When a Ni_{Sc}⁰ center in cubic ScIrNiIn in F4̄3m (periodic cell with 32 atoms) is calculated with rMS-RPBEl, the density of states within about 0.4 eV of the Fermi energy is 0.605 states/eV per atom.
When a Be_{Pd} center (site 1 of 3) in tetragonal PdSe in P4₂/m (1/16 substitution) is calculated with r2SCAN meta-GGA, the density of states within about 0.4 eV of the Fermi energy is 0.258 states/eV per atom.
When a Sn_{In} center in hexagonal Cu₃In in P6₃/mmc (1/6 substitution) is calculated with r2SCAN meta-GGA, the density of states within about 0.4 eV of the Fermi energy is 0.301 states/eV per atom.
We ran AM05 on Cr3Ir in Pm-3n and found that its density of states within about 0.4 eV of the Fermi energy is 1.373 states/eV per atom.
When a B_{P}⁰ center in tetragonal LaCo₂BP in I4mm (periodic cell with 25 atoms) is calculated with WC, the density of states within about 0.4 eV of the Fermi energy is 0.629 states/eV per atom.
When a Lu_{Pt} center (next to 6 Te) in mitrofanovite Pt₃Te₄ (1/21 substitution) is calculated with HSE06 hybrid DFT, the density of states within about 0.4 eV of the Fermi energy is 0.303 states/eV per atom.
We ran HSE06 hybrid DFT on a Hf_{Ta} center (3-fold site) in hexagonal Ta₃AlC₂ in P6₃/mmc (Hf doping level: 4.17%) and found that its density of states within about 0.4 eV of the Fermi energy is 0.183 states/eV per atom.
When a Se_{Te}⁰ center (site 1 of 3) in monoclinic Pt₃SSe₂Te₃ in Cm (periodic cell with 27 atoms) is calculated with rVV10, the density of states within about 0.4 eV of the Fermi energy is 0.334 states/eV per atom.
We ran SG4 on an Au_{Ag} center in orthorhombic La₂AgCu in Pmn2₁ (1/8 substitution) and found that its density of states within about 0.4 eV of the Fermi energy is 0.964 states/eV per atom.
When a Zr substitutional on Am in RbAmCO₅ in P6₃/mmc (16.7% Zr) is calculated with DFT (PBEsol) (remark: doubtful), the density of states within about 0.4 eV of the Fermi energy is 0.392 states/eV per atom and the spin polarization P close to the Fermi level is 91.07 %.
We ran r2SCAN meta-GGA on a V_{Al}⁰ center (site 3 of 3) in orthorhombic WRu₆Al₅ in Cmmm (periodic cell with 36 atoms) and found that its density of states within about 0.4 eV of the Fermi energy is 0.630 states/eV per atom.
We ran r2SCAN meta-GGA on Co6Al5Ge in Cmmm and found that its density of states within about 0.4 eV of the Fermi energy is 0.405 states/eV per atom, its spin polarization P close to the Fermi level is 47.85 % and its largest single-site spin moment (m_max) is 0.537 μB.
When tetragonal ScNiGa₅ in P4/mmm is calculated with EV93, the density of states within about 0.4 eV of the Fermi energy is 0.347 states/eV per atom.
When Ca2Rh3As in R-3m is calculated with r2SCAN+SOC, the density of states within about 0.4 eV of the Fermi energy is 0.512 states/eV per atom.
When hexagonal Sc₆CuSe₂ in P6̄2m is calculated with r2SCAN meta-GGA, the density of states within about 0.4 eV of the Fermi energy is 1.015 states/eV per atom, the modulus of rigidity (Hill average) is 48.60 GPa, the polycrystalline Young's modulus (Hill) is 121.3 GPa, the elastic stiffness coefficient c11 is 140.5 GPa, the elastic stiffness coefficient c12 is 61.28 GPa and the elastic stiffness coefficient c13 is 49.57 GPa.
When an Ag_{Cu} center in tetragonal SrCu₄As₂ in P4₂/mnm (1/16 substitution) is calculated with DFT-LDA, the density of states within about 0.4 eV of the Fermi energy is 0.259 states/eV per atom.
When a neutral Al-on-Ca antisite in CaAuAl in Pnma (24-atom cell) is calculated with r2SCAN meta-GGA, the density of states within about 0.4 eV of the Fermi energy is 0.406 states/eV per atom.
When a Re_{Mo} center in tetragonal NbMo₂Pt in P4₂/mmc (1/16 substitution) is calculated with DFT (PBEsol), the density of states within about 0.4 eV of the Fermi energy is 1.076 states/eV per atom.
When orthorhombic BaLa₃Sr₄Zn₂ in Amm2 is calculated with vdW-DF-cx, the density of states within about 0.4 eV of the Fermi energy is 1.179 states/eV per atom.
We ran vdW-DF3-opt2 on a Cd_{Ag} center in tetragonal CaAgZnSi₂ in I4̄m2 (1/5 substitution) and found that its density of states within about 0.4 eV of the Fermi energy is 0.193 states/eV per atom.
We ran r2SCAN+SOC on a V_{Zn}⁰ center (4-fold site) in tetragonal LaZn₃Si in I4mm (periodic cell with 25 atoms) and found that its density of states within about 0.4 eV of the Fermi energy is 0.315 states/eV per atom.
We ran DFT-LDA on tetragonal MgLa₂CBi in P4/mmm and found that its density of states within about 0.4 eV of the Fermi energy is 0.440 states/eV per atom.
We ran BLYP on a V_{Nb}⁰ center in tetragonal NbIrCo₂ in P4/mmm (periodic cell with 32 atoms) and found that its density of states within about 0.4 eV of the Fermi energy is 1.117 states/eV per atom.
When trigonal In₄AsSb₃ in P3m1 is calculated with HSE06 hybrid DFT, the density of states within about 0.4 eV of the Fermi energy is 0.039 states/eV per atom.